First-principles data

| formula | space group | case | functional | density of states N(E) averaged over approximately EF ± 0.4 eV [states/eV per atom] |
|---|---|---|---|---|
| Pb3Si5Ge8 | Pmm2 | on the lattice of Sn3Si5Ge8 | DFT (PBE) | 0.128 |